LAK on r2SCAN geometries gives CdTe (F-43m) with Br on 6.25% of the Te sites (9.0×10²⁰ cm⁻³) (periodic array of neutral dopants, at the undoped r2SCAN+rVV10 lattice, no spin-orbit coupling) (remark: the same calculation in HSE06 missed its lab check; the sampled k-points may miss some valleys) an electron conductivity effective mass of 0.372 mₑ and an unscreened plasma frequency of 1.83 eV.
r2SCAN gives InSb (F-43m) with Si on 6.25% of the In sites (9.0×10²⁰ cm⁻³) (periodic array of neutral dopants, at the undoped r2SCAN+rVV10 lattice, no spin-orbit coupling) (remark: the same calculation in HSE06 missed its lab check; the sampled k-points may miss some valleys) an electron conductivity effective mass of 0.209 mₑ and an unscreened plasma frequency of 2.44 eV.